Computed values

monoclinic ZrO2 (space group P21/c), C on O's site, charge +3, spin 1/2, on the O site with 3 Zr at a mean 2.09 Å, about C1 symmetry, nucleus: Zr with 6 O at 2.03 to 2.32 Å and 1 C at 2.48 Å, 2.48 Å from the atom with the most spin; HSE06 hybrid DFT (remark: the isotropic part is numerically unsure by about 3 MHz; the isotropic part lacks core polarization); smallest-magnitude principal value of the ⁹¹Zr hyperfine tensor -32.4 MHz; ⁹¹Zr hyperfine interaction tensor eigenvalue of second-largest magnitude -33.0 MHz; A(⁹¹Zr) principal value (largest in magnitude) -55.7 MHz